At the rigid-ion Morse (force field) level, Mg2SiO4 (space group P-3m1) (+3% biaxial strain in the (0001) plane) shows an elastic strain energy of 11.29 meV/atom and an average in-plane stress (tensile positive) of 5.225 GPa.
At the AM05 level, Li7 O6 Ta1 (space group R3, No. 146) (-1.2% uniaxial strain along [0001]) shows an elastic strain energy of 0.612 meV/atom and a uniaxial normal stress (compression negative) of -1.726 GPa.
According to PET-OMat-S (machine-learned potential), Rb1 S2 Y1 (space group P6$_3$/mmc, No. 194) (+1.5% biaxial strain in the (10-10) plane) has an elastic strain energy of 3.206 meV/atom and an average in-plane stress (tensile positive) of 1.219 GPa.
At the DFT (r2SCAN) level, ordered Ge$_{0.375}$Si$_{0.625}$ (space group P-4m2, No. 115) (+3.6% biaxial strain in the (110) plane) shows an elastic strain energy of 26.45 meV/atom and an average in-plane stress (tensile positive) of 5.421 GPa.
According to DFT (r2SCAN), Cd2 Ga1 Li1 S4 (space group I-42m, No. 121) (+3% biaxial strain in the (001) plane, other dimensions held) has an elastic strain energy of 12.97 meV/atom and an average in-plane stress (tensile positive) of 2.856 GPa.
At the DFT (r2SCAN) level, rock-salt MgSe (space group Fm-3m, No. 225) (-3% uniaxial strain along [111]) shows an elastic strain energy of 6.805 meV/atom and a uniaxial normal stress (compression negative) of -3.522 GPa.
According to rVV10, LiSr2AgO4 (space group P4/mmm) (+3% uniaxial strain along [001]) has an elastic strain energy of 5.847 meV/atom and a uniaxial normal stress (compression negative) of 4.332 GPa.
According to DFT (PBEsol), As2 Ga3 P1 (space group P3m1, No. 156) (+1.5% uniaxial strain along [0001], other dimensions held) has an elastic strain energy of 1.971 meV/atom and a uniaxial normal stress (compression negative) of 2.240 GPa.
At the SevenNet-l3i5+D3(BJ) (machine-learned potential) level, alpha-As$_2$Te$_3$ (space group C2/m, No. 12) (-3% uniaxial strain along [001]) shows an elastic strain energy of 1.152 meV/atom and a uniaxial normal stress (compression negative) of -0.443 GPa.
According to GFN1-xTB (tight binding), Bi2 Ge1 Te4 (space group R-3m, No. 166) (-1.5% uniaxial strain along [0001]) has an elastic strain energy of 0.634 meV/atom and a uniaxial normal stress (compression negative) of -0.455 GPa.
According to PET-MAD-S 1.6 (machine-learned potential), Al1 N3 Sc2 (space group C2/m, No. 12) (+0.75% shear strain between [010] and [100]) has an elastic strain energy of 0.264 meV/atom and a σ$_{shear}$ of 1.091 GPa.
According to PET-OMAD-S (machine-learned potential), wurtzite AlSb (+1.5% biaxial strain in the (0001) plane, other dimensions held) has an elastic strain energy of 5.227 meV/atom and an average in-plane stress (tensile positive) of 1.876 GPa.
At the DFT (r2SCAN) level, Al2 B4 N3 P3 (space group C222, No. 21) (+3% uniaxial strain along [100]) shows an elastic strain energy of 10.18 meV/atom and a uniaxial normal stress (compression negative) of 10.95 GPa.
According to DFT (r2SCAN), anti-ReO3 Cu$_3$N (+0.75% biaxial strain in the (001) plane) has an elastic strain energy of 1.393 meV/atom and an average in-plane stress (tensile positive) of 2.153 GPa.
At the PET-OMat-S (machine-learned potential) level, Ge2 Si1 (space group P3m1, No. 156) (-2.25% biaxial strain in the (0001) plane, other dimensions held) shows an elastic strain energy of 13.13 meV/atom and an average in-plane stress (tensile positive) of -4.337 GPa.
According to DFT (LDA), Cd3 Hg1 S1 Te3 (space group P3m1, No. 156) (-1% uniaxial strain along [11-20]) has an elastic strain energy of 0.344 meV/atom and a uniaxial normal stress (compression negative) of -0.370 GPa.
At the DFT (r2SCAN) level, As1 Li2 P1 Zn2 (space group Cm, No. 8) (+2.4% uniaxial strain along [100], other dimensions held) shows an elastic strain energy of 3.219 meV/atom and a uniaxial normal stress (compression negative) of 2.655 GPa.
According to rMS-RPBEl, La1 Lu1 O8 V2 (space group I-4m2, No. 119) (+0.5% biaxial strain in the (001) plane) has an elastic strain energy of 0.226 meV/atom and an average in-plane stress (tensile positive) of 0.955 GPa.
According to DFT (PBEsol), Ba3SrNb2O9 (space group P-3m1) (-2.4% biaxial strain in the (0001) plane) has an elastic strain energy of 11.26 meV/atom and an average in-plane stress (tensile positive) of -5.028 GPa.
According to DFT (r2SCAN), ordered AlAs$_{0.75}$Sb$_{0.25}$ (space group Pmm2, No. 25) (+0.5% biaxial strain in the (001) plane) has an elastic strain energy of 0.414 meV/atom and an average in-plane stress (tensile positive) of 0.544 GPa.
At the r2SCAN+D3(BJ) level, Ge1 In1 S3 (space group C2/m, No. 12) (-1% biaxial strain in the (001) plane) shows an elastic strain energy of 1.090 meV/atom and an average in-plane stress (tensile positive) of -0.778 GPa.
According to DFT (LDA), Ge2 La1 Pd1 Si1 (space group I4mm, No. 107) (+1% biaxial strain in the (100) plane) (remark: doubtful) has an elastic strain energy of 1.245 meV/atom.
According to r2SCAN+D3(BJ), Al2 Mg2 Se1 Te4 (space group P-3m1, No. 164) (+0.5% uniaxial strain along [1-100]) has an elastic strain energy of 0.146 meV/atom and a uniaxial normal stress (compression negative) of 0.329 GPa.
According to PET-OMAD-S (machine-learned potential), L12 Ni$_3$Si (+2% uniaxial strain along [110]) has an elastic strain energy of 3.523 meV/atom and a uniaxial normal stress (compression negative) of 5.174 GPa.